formula  case  functional  net spin moment (charge -2) [μB]  net spin moment (charge -3) [μB]
monoclinic hafnium oxide  Sr_Hf-Ti_Hf pair  HSE  0  1